When P substituting for Si at the coincidence interface of C54 TiSi2(001) with Ti-terminated TiN(111) (substituting on the most open Si site, one solute atom per 1.38 nm², matched at 7:19 surface cells, rotated by 4.2°, TiN strained by -3.1% and -3.6%, with a the shortest axis and c the longest) is calculated with DFT-r2SCAN (remark: not checked against measurements; an idealized interface, with no sites tried inside the TiN; may not be fully relaxed; the host has moments that may be an artifact; the interface was relaxed in a higher electronic state), the ΔE_seg from a substitutional site in bulk TiSi2 (negative = attractive) is -0.02 eV.

We ran RPBE on W on an interfacial Si site (coherent interface, C54 TiSi2(001) / O-terminated α-quartz SiO2(0001)) (one solute atom per 0.59 nm², matched at 1:1 surface cells, rotated by 0.1°, SiO2 strained by -2.9% and -3.4%, with a the shortest axis and c the longest) (remark: not checked against measurements; an idealized interface, with no sites tried inside the SiO2) and found that its E_seg at the most stable segregation site, relative to a substitutional site in bulk TiSi2 (negative if bound) is -1.21 eV.

We ran DFT-r2SCAN on Ru in place of Si at the coincidence-lattice heterointerface of C54 TiSi2(001) and body-centred cubic Ta(110) (substituting for Si 0.9 Å from the interface plane, one solute atom per 1.18 nm², matched at 6:15 surface cells, rotated by 10.7°, Ta strained by 1.6% and 0.2%, with a the shortest axis and c the longest) (remark: not checked against measurements; an idealized interface, with no sites tried inside the Ta) and found that its ΔE_seg from a substitutional site in bulk TiSi2 (negative = attractive) is -1.56 eV.